When Al is calculated with PBEsol, the density is 2.767 g/cm³, the mean distance to the nearest neighbour is 2.840 Å, the lattice constant a is 4.016 Å and the mean distance from the Al site to its 12 nearest neighbours is 2.840 Å. When it is measured, the density is 2.7 g/cm³ (fcc) and a = 4.05 Å (fcc, 298 K, X-ray diffraction).
When ordered Mo0.5W0.5B (I41md, No. 109) is calculated with MACE-MPA-0 (machine-learned potential), the volume is 10.5 Å³ per atom.
We ran PET-OMat-S (machine-learned potential) on K2LiFeH6 (P4/mmm) and found that its shear modulus (Hill average) is 27.84 GPa, its Young's modulus (Hill average) is 63.36 GPa, its elastic constant C11 is 68.73 GPa, its elastic constant C12 is 8.92 GPa, its elastic constant C13 is 14.84 GPa and its elastic constant C33 is 49.39 GPa.
We ran r2SCAN on W3Ge2Si4 (Fmm2, No. 42) and found that its longest distance from Si to its first shell of neighbours is 2.702 Å.
We ran SevenNet-l3i5 (machine-learned potential) on SrCaHf2O6 (P4/mmm, No. 123) and found that its energy of formation is -3.31 eV per atom.
We ran r2SCAN on BAl7N8 (Cm, No. 8) (remark: doubtful: it includes the strain energy of another functional's geometry) and found that its energy of formation is -1.53 eV per atom.
When alpha-quartz SiO2 (P3221) (+2% biaxial strain in the (0001) plane, other dimensions held) is calculated with PET-OMAD-S (machine-learned potential), the lowest optical phonon at the zone centre (negative if imaginary) is 110.6 cm⁻¹.
We ran PET-MAD-S 1.6+D3(BJ) (machine-learned potential) on BaSrZr2O6 (Pmm2, No. 25) and found that its volume is 14.4 Å³ per atom.
When CuBiSbCl (R3m, No. 160) (at 1 GPa) is calculated with PBE, the mean electron mass is 0.28 electron masses.
When ordered CdSe0.5Te0.5 (P3m1, No. 156) (at 8 GPa) is calculated with bond-order (force field), the lowest optical phonon at the zone centre (negative if imaginary) is 61.61 cm⁻¹.
We ran LAK on Na2AlBC2 (P-6m2) (at 2 GPa) (remark: doubtful: the cell isn't fully relaxed) and found that its volume is 12.1 Å³ per atom.
We ran PBE on ScGaO3 (R32, No. 155) (at 4 GPa) and found that its lattice constant a is 5.179 Å, its lattice constant c is 13.99 Å, its density is 4.988 g/cm³, its mean distance to the nearest neighbour is 2.002 Å, its shortest distance from O to its first shell of neighbours is 1.973 Å and its longest distance from O to its first shell of neighbours is 2.209 Å.
We ran LAK on Ti2CN (Cmmm, No. 65) and found that its density of states within about 0.4 eV of the Fermi level is 0.290 states/eV per atom.
When In2GaAlO6 (R3, No. 146) (+0.75% uniaxial strain along [0001]) is calculated with PBE, the volume is 11.3 Å³ per atom.
When SiC (P-6m2) is calculated with r2SCAN, the density of states within about 0.2 eV of the Fermi level is 0.262 states/eV per atom, the mean Fermi velocity is 11.40 10⁵ m/s and the energy relative to the R3m structure is 1480 meV/atom.
When Hf3Zr3Al6C10 (P3m1, No. 156) (+4.5% biaxial strain in the (11-20) plane, other dimensions held) is calculated with r2SCAN, the mean distance to the nearest neighbour is 2.179 Å, the shortest distance from Zr to its first shell of neighbours is 2.338 Å and the longest distance from Zr to its first shell of neighbours is 2.651 Å.
When MgSn5O6 (Cm, No. 8) is calculated with r²SCAN+D3(BJ), the mean electron mass is 0.33 electron masses.
We ran rVV10 on CdSn5Se6 (Cmm2) and found that its longest distance from Cd to its first shell of neighbours is 2.733 Å.
We ran MACE-MPA-0+D3(BJ) (machine-learned potential) on alpha-GaPO4 (+3% shear strain between [1-100] and [0001]) and found that its energy relative to the unstrained cell is 1.400 meV/atom and its shear stress is 1.156 GPa.
We ran PBE+D3 on ZnSiO3 (Cm, No. 8) (+2% uniaxial strain along [001], other dimensions held) and found that its theoretical smallest direct gap is 1.058 eV.
We ran PBE on an isolated sheet of MoSSe (+1% biaxial strain in its plane) and found that its energy relative to the unstrained cell is 2.594 meV/atom and its mean in-plane stress, positive in tension is 1.433 N/m.
When MgZnSe2 (Cm) (-0.8% biaxial strain in the (100) plane) is calculated with HSE06@PBE, the theoretical smallest direct gap is 2.983 eV.
When an isolated sheet of ordered Hf0.5Zr0.5S2 (+2% biaxial strain in its plane) is calculated with PBE, the electron affinity is 5.19 eV.
When VSeTe (R3m, No. 160) is calculated with PBE, the density of states within about 0.2 eV of the Fermi level is 0.483 states/eV per atom, the mean Fermi velocity is 2.248 10⁵ m/s, the spin polarisation near the Fermi level is -29.11 % and the largest spin moment on one atom is 0.690 μB.